DFT results

Crystal	Symmetry	Case	Method	Calculated band gap [eV]
GaS	-	2D slab, bilayer, 180° twist, S above a hollow site	HSE06@PBE	2.89
LaYCF	#166	superlattice with 4/4 periodicity	WC	0.00
Sb₂STeI₂	#31	-	PBE0@PBE	2.07
InSe	-	2D slab, two monolayers in the same orientation, selenium above selenium	HSE06@PBE	1.83
InGaTe₂	-	2D slab, 2L, θ = 0°, Te-over-hollow registry	HSE06@PBE	1.35
Sn4SSeTe2	Pm	-	GW (G₀W₀@PBEsol)	0.56
Mo₂W₂SeTe₇	#6	superlattice with 2/2 periodicity	HSE06@PBE	1.13
PtO₂	-	2D slab, two monolayers in the same orientation, oxygen above oxygen	LDA	1.47
Pt₂STe	-	2D slab	RPBE	0.00
TaNbGa₆	#67	superlattice with 2/2 periodicity	PBE	0.00
K₂Cu₂MnCdS₄	#115	superlattice with 1/1 periodicity	optB86b-vdW+U	1.24
CdHgZn₂Se₂Te₂	#25	superlattice with 1/1 periodicity	mBJ	1.28
TiReS2TeSe	P3m1	1 + 1 superlattice	LDA	0.00
Co2AgCuSn4	P2/m	-	r2SCAN+rVV10	0.00
K₄Ag₂AsP	#38	superlattice with 1/1 periodicity	r2SCAN	1.46
Sb₂SeTe₂	-	2D slab	r2SCAN+D3(BJ)	0.99